LiNbO3-type MnSnO<sub>3</sub> by PBE (remark: doubtful) => density of states within about 0.2 eV of the Fermi level 0.137 states/eV per atom